Calculations on Zr₁₂In₃Bi (Pmmm) with DFT-r2SCAN yield a Zr 4d orbital occupancy per atom of 3.1, an occupied Zr 4d band center relative to the Fermi level of -1.42 eV, an In 5s orbital occupancy per atom of 1.1, an occupied In 5s band center relative to the Fermi level of -6.25 eV, an In 5p orbital occupancy per atom of 2.6 and an occupied In 5p band center relative to the Fermi level of -2.23 eV. Calculations on RbTlCaI4 (I4mm) with r2SCAN+rVV10 yield a Rb 4p orbital occupancy per atom of 6.0, an occupied Rb 4p band centre relative to the VBM of -10.11 eV, a Tl 6s orbital occupancy per atom of 2.0, an occupied Tl 6s band centre relative to the VBM of -4.23 eV, a Tl 6p orbital occupancy per atom of 0.8 and an I 5p orbital occupancy per atom of 5.6. Calculations on Ni₂IrSb₆ (P3̄1m) with DFT-r2SCAN yield a Sb 5p orbital occupancy per atom of 3.3 and an occupied Sb 5p band center relative to the Fermi level of -3.22 eV. With r2SCAN+rVV10, we obtain for C₁₁H₁₆N₂O₆Zn (P1) a C 2p orbital occupancy per atom of 2.7, an occupied C 2p band centre relative to the VBM of -4.67 eV, an O 2p orbital occupancy per atom of 4.9 and an occupied O 2p band centre relative to the VBM of -3.19 eV. With DFT-r2SCAN, we obtain for Ag₄AuIn (C2/m) an In 5p orbital occupancy per atom of 2.6 and an occupied In 5p band center relative to the Fermi level of -3.49 eV. Calculations on Ti₈PdAg₃ (P4/mmm) with DFT-r2SCAN yield a Ti 3d orbital occupancy per atom of 2.9, an occupied Ti 3d band center relative to the Fermi level of -1.37 eV, a Pd 4d orbital occupancy per atom of 9.3, an occupied Pd 4d band center relative to the Fermi level of -3.74 eV, an Ag 4d orbital occupancy per atom of 9.8 and an occupied Ag 4d band center relative to the Fermi level of -5.42 eV. With DFT-r2SCAN, we obtain for Ba₄Pd₃Ga (Pmm2) a Ga 4p orbital occupancy per atom of 2.8 and an occupied Ga 4p band center relative to the Fermi level of -1.53 eV. With DFT-r2SCAN, we obtain for Y4CSe (C2/c) an Y 4d orbital occupancy per atom of 2.0, an occupied Y 4d band center relative to the Fermi level of -1.91 eV, a C 2p orbital occupancy per atom of 3.4, an occupied C 2p band center relative to the Fermi level of -2.33 eV, a Se 4p orbital occupancy per atom of 4.6 and an occupied Se 4p band center relative to the Fermi level of -4.77 eV. Calculations on Ca₃Al₂Ge₂ (C2/m) with DFT-r2SCAN yield an Al 3p orbital occupancy per atom of 2.7, an occupied Al 3p band center relative to the Fermi level of -2.46 eV, a Ge 4s orbital occupancy per atom of 1.6, an occupied Ge 4s band center relative to the Fermi level of -8.24 eV, a Ge 4p orbital occupancy per atom of 3.6 and an occupied Ge 4p band center relative to the Fermi level of -2.08 eV. With r2SCAN+rVV10, we obtain for C₆H₂Br₂ClF (P2₁/c) a Cl 3p orbital occupancy per atom of 5.0, an occupied Cl 3p band centre relative to the VBM of -3.21 eV, a F 2p orbital occupancy per atom of 5.2 and an occupied F 2p band centre relative to the VBM of -5.71 eV. Calculations on Ruddlesden-Popper Ba₂PbO₄ (I4/mmm) with DFT-r2SCAN yield a Ba 5p orbital occupancy per atom of 5.9, an occupied Ba 5p band centre relative to the VBM of -10.74 eV, a Pb 6s orbital occupancy per atom of 0.9, an occupied Pb 6s band centre relative to the VBM of -6.64 eV, a Pb 6p orbital occupancy per atom of 0.9 and an occupied Pb 6p band centre relative to the VBM of -2.99 eV. With DFT-r2SCAN, we obtain for PdAu₆Sn (P6̄m2) a Sn 5p orbital occupancy per atom of 2.8 and an occupied Sn 5p band center relative to the Fermi level of -4.50 eV. With r2SCAN+rVV10, we obtain for C₁₈H₃₀CdN₄O₆S₂ (P1̄) a N 2p orbital occupancy per atom of 3.8, an occupied N 2p band centre relative to the VBM of -4.71 eV, a H 1s orbital occupancy per atom of 0.7, an occupied H 1s band centre relative to the VBM of -5.56 eV, a Cd 4d orbital occupancy per atom of 10 and an occupied Cd 4d band centre relative to the VBM of -6.42 eV. With r2SCAN+rVV10, we obtain for Zn2P2S6 (R-3) a Zn 3d orbital occupancy per atom of 10, an occupied Zn 3d band centre relative to the VBM of -6.29 eV, a P 3p orbital occupancy per atom of 2.9, a S 3p orbital occupancy per atom of 4.7 and an occupied S 3p band centre relative to the VBM of -2.79 eV. Calculations on Zr4NbNi4P4 (I4/m) with DFT-r2SCAN yield a P 3p orbital occupancy per atom of 3.8 and an occupied P 3p band center relative to the Fermi level of -4.79 eV. Calculations on U₂Rh₃Si₅ (Ibam) with DFT-r2SCAN yield a U 6d orbital occupancy per atom of 2.8, an occupied U 6d band center relative to the Fermi level of -3.39 eV, a U 5f orbital occupancy per atom of 2.9, an occupied U 5f band center relative to the Fermi level of -0.66 eV, a Rh 4d orbital occupancy per atom of 8.3 and an occupied Rh 4d band center relative to the Fermi level of -3.49 eV.